{"formula": "orthorhombic RuNiY₂", "sg": "Amm2", "xc": "r2SCAN meta-GGA", "⟨ε_2^inter⟩ (800–2500 nm)": 43}